Cs₃IrO₄ (I4/mmm) was studied in rMS-RPBEl, where its largest atomic spin magnetic moment equals 0.935 Bohr magnetons. Within r2SCAN meta-GGA, the point defect v_Te⁰ (site 3 of 3) in copper germanium telluride (Cu₂GeTe₃) (Fdd2) (24-atom supercell) is found to have an electronic density of states near the Fermi level (within about 0.4 eV) of 0.349 states/eV per atom. Within r2SCAN meta-GGA, the (100) surface of Mg2CdZnO4 (I-42m) (9.4 Å film) is found to have an E_vac − E_VBM of 6.2 eV. niobium nitride (NbN) (P6̄2m) was studied in HSE12s+SOC, where its electronic density of states near the Fermi level (within about 0.4 eV) equals 0.107 states/eV per atom. A (1 0 0) slab of strontium selenite (SrSeO₃) (P2₁/m) (t_film = 16.9 Å) was studied in TASK, where its E_vac − E_VBM equals 5.1 eV. Within SevenNet-0 (machine-learned potential), Cs₂GeSeTe (P2₁/m) is found to have a formation energy from the elements of -0.8 eV per atom. Within OFR2, La₆Rh₂CoPt (R3) is found to have an electronic density of states near the Fermi level (within about 0.4 eV) of 0.739 states/eV per atom. Within PET-OMat-S (machine-learned potential), Zr₄SnC₂Sb (P6̄m2) (remark: without LO-TO splitting) is found to have a highest-frequency Γ mode without LO–TO splitting of 542 cm^-1.